- B1 CsI: r²SCAN bulk modulus K 10 GPa; vs expt.: CsI (Pm-3m): bulk modulus = 12.7 GPa
- KO₄I(001) surface [I4₁/a, tetragonal], film 13.0 angstroms in thickness: LDA (remark: doubtful: it includes the strain energy of another functional's geometry) γ_surf 0.26 J/m^2
- Al₃PN₂ [Cmc2₁, orthorhombic]: MACE-MPA-0 (machine-learned potential) formation energy -1.06 eV atom⁻¹
- W₂Co₂BP(010) surface [Pmn2₁, orthorhombic], film 11.7 angstroms in thickness: PW91 work function φ 5.01 eV